Computed values

Task: estimate the PBE+D3 result for the (010) surface of GeSiN2O (space group Cm) (4.5 Å film).
Answer: electron affinity (EA) 5.61 eV

Q: What does HSE03 give for a neutral Te vacancy in a sheet of TiSTe (under +3% of biaxial strain in its plane, 36-atom cell) (remark: doubtful)?
A: The electron affinity (EA) is 5.06 eV.

Q: What does PBE0@PBE give for the (110) face of AlAs (6.1 Å thick layer)?
A: The electron affinity (EA) is 4.55 eV.
As measured, AlAs (F-43m) has an electron affinity of 3.5 eV (approximate value).

Task: estimate the PBEsol result for the (10-10) face of SnSiGe2 (space group P63mc) (7.1 Å thick hydrogen-passivated film).
Answer: electron affinity (EA) 3.81 eV

Task: estimate the PBEsol result for the (100) face of SiGe (space group I-4m2) (7.8 Å thick hydrogen-passivated film).
Answer: electron affinity (EA) 3.51 eV

Task: estimate the HSE06@PBE result for a sheet of WS3 (space group P4/ncc) (3 layers).
Answer: electron affinity (EA) 4.38 eV

Task: estimate the PBEsol result for the (100) face of monoclinic AlNbO4 (17.4 Å thick layer).
Answer: electron affinity (EA) 4.50 eV

Task: estimate the PBEsol result for the (100) surface of CrCS (space group Pmn21) (4.3 Å film) (remark: doubtful: the cell's symmetry or starting geometry may have kept it from a lower structure).
Answer: electron affinity (EA) 4.24 eV

Task: estimate the PBE result for the (110) surface of zinc-blende SnC (space group F-43m) (7.1 Å film, hydrogen-capped).
Answer: electron affinity (EA) 2.26 eV

Task: estimate the PBE0@PBE result for the (10-10) face of Ca2PbF6 (space group P-3m1) (7.0 Å thick layer).
Answer: electron affinity (EA) 1.68 eV

Task: estimate the r²SCAN+D3(BJ) result for the (10-10) face of wurtzite MgTe (16.0 Å thick layer).
Answer: electron affinity (EA) 3.13 eV

Q: What does PBE+D3 give for the (100) surface of alpha-PbO2-type GeO2 (space group Pbcn) (6.6 Å film)?
A: The electron affinity (EA) is 6.52 eV.

Task: estimate the r2SCAN result for the (110) face of InGa2P3 (space group Cmc21) (7.7 Å thick layer).
Answer: electron affinity (EA) 3.66 eV

Task: estimate the HSE06 result for the (100) face of KGaF4 (space group I-4m2) (11.2 Å thick layer).
Answer: electron affinity (EA) 2.98 eV

Task: estimate the optB88-vdW result for a two-dimensional crystal of Hf2ZrS4Te2 (space group C2/m) (1 ML).
Answer: electron affinity (EA) 5.16 eV

Task: estimate the LDA result for a two-dimensional crystal of WSSe (space group P-3m1) (2L).
Answer: electron affinity (EA) 3.39 eV

Task: estimate the rev-vdW-DF2 result for a two-dimensional crystal of rhombohedral BN (1 ML).
Answer: electron affinity (EA) 1.68 eV
Measurements on BN (cubic, F-43m) find an electron affinity of -0.3 eV.

Task: estimate the HSE06 result for the (10-10) surface of Mg2ZnO3 (space group P-3m1) (5.2 Å film).
Answer: electron affinity (EA) 3.89 eV

Task: estimate the HSE06 result for the (110) face of diaspore (HAlO2) (space group Pnma) (5.5 Å thick layer) (remark: doubtful: the cells may differ in a second way, such as a distortion that only some of them made, so their differences needn't come from the stated change).
Answer: electron affinity (EA) 3.12 eV

Task: estimate the r2SCAN result for the (001) face of RbBSe3 (space group P21/c) (11.9 Å thick layer).
Answer: electron affinity (EA) 3.04 eV

Q: What does PBEsol give for the (11-20) face of Na2Li2TeSe (space group R3m) (4.7 Å thick layer)?
A: The electron affinity (EA) is 2.01 eV.

Task: estimate the r2SCAN result for the (100) face of BPS4 (space group I-4) (10.6 Å thick layer).
Answer: electron affinity (EA) 3.33 eV

Task: estimate the HSE06@PBE result for the (10-10) face of 4H-SiC (8.0 Å thick hydrogen-passivated film).
Answer: electron affinity (EA) 1.87 eV

Q: What does PBE give for the (11-20) face of Zn5S3Se2 (space group R3m) (7.6 Å thick layer)?
A: The electron affinity (EA) is 3.41 eV.